DFT results

MoTi<sub>2</sub>Si<sub>2</sub>N<sub>6</sub> in No. 194 was studied in r2SCAN, where its density ρ equals 4.91 g/cm^3, its energy above the lowest-energy combination of other phases equals 178 meV atom⁻¹, its cohesive energy equals 6.05 eV per atom and its total density of states (TDOS) at E<sub>F</sub> equals 0.29 per eV per atom.
Within r2SCAN, K<sub>2</sub>CN<sub>2</sub> (dipotassium cyanamide) in No. 12 is found to have a density ρ of 2.20 g/cm^3, an energy above the lowest-energy combination of other phases of -162 meV atom⁻¹ and a cohesive energy of 4.38 eV per atom.
Within r²SCAN+rVV10, PtTe<sub>8</sub> in No. 69 is found to have a density ρ of 7.37 g/cm^3, an energy above the lowest-energy combination of other phases of 45 meV atom⁻¹, a cohesive energy of 2.97 eV per atom and a total density of states (TDOS) at E<sub>F</sub> of 0.25 per eV per atom.
HfGeSe<sub>3</sub> in No. 62 was studied in r²SCAN+rVV10, where its density ρ equals 6.24 g/cm^3, its energy above the lowest-energy combination of other phases equals 14 meV atom⁻¹ and its cohesive energy equals 4.78 eV per atom.
NaWO<sub>2</sub>F<sub>5</sub> in No. 42 was studied in r²SCAN+U+rVV10, where its density ρ equals 3.83 g/cm^3 and its energy above the lowest-energy combination of other phases equals 91 meV atom⁻¹.
Within r2SCAN, K2US4 in I4/mmm is found to have a density ρ of 3.50 g/cm^3, an energy above the lowest-energy combination of other phases of 49 meV atom⁻¹ and a cohesive energy of 4.19 eV per atom.
LiAl2PS2 in Cmc21 was studied in r2SCAN, where its density ρ equals 2.15 g/cm^3, its energy above the lowest-energy combination of other phases equals 14 meV atom⁻¹ and its cohesive energy equals 4.23 eV per atom.
Within r2SCAN, HfB12 in Fm-3m is found to have a density ρ of 5.11 g/cm^3, an energy above the lowest-energy combination of other phases of 52 meV atom⁻¹, a cohesive energy of 6.40 eV per atom and a total density of states (TDOS) at E<sub>F</sub> of 0.10 per eV per atom.
Within r²SCAN+U, Fe<sub>2</sub>YbF<sub>6</sub> in No. 136 is found to have a density ρ of 5.36 g/cm^3, an energy above the lowest-energy combination of other phases of 114 meV atom⁻¹ and a total density of states (TDOS) at E<sub>F</sub> of 0.50 per eV per atom.
Within r2SCAN, Cs<sub>6</sub>Si<sub>43</sub>H<sub>6</sub> in No. 155 is found to have a density ρ of 2.92 g/cm^3, an energy above the lowest-energy combination of other phases of 99 meV atom⁻¹ and a cohesive energy of 3.95 eV per atom.
BaCs<sub>4</sub>P in No. 129 was studied in r2SCAN, where its density ρ equals 2.43 g/cm^3, its energy above the lowest-energy combination of other phases equals 36 meV atom⁻¹, its cohesive energy equals 1.77 eV per atom and its total density of states (TDOS) at E<sub>F</sub> equals 0.43 per eV per atom.
Within r²SCAN+U, NpLaO<sub>4</sub> in No. 166 is found to have a density ρ of 8.75 g/cm^3 and an energy above the lowest-energy combination of other phases of -25 meV atom⁻¹.